Calculated properties

Task: estimate the DFT (PBEsol) result for the band of the antisymmetric Si-O stretch of O bonded to two Si (one mode per cell) at the reacting site before the step O-H* + O-Si(nPr)Cl2* → (O)2Si(nPr)Cl* + HCl (earlier: Si(nPr)Cl3 binds at O-H and loses Cl as HCl) on amorphous SiO$_{2}$ surface carrying 4.1 × 10¹⁴ OH/cm² (lateral cell size 1.5 nm²) (remark: not checked against measurements; one small patch, and a learned potential made the glass).
Answer: infrared band strength per cell for out-of-plane polarisation 160 km/mol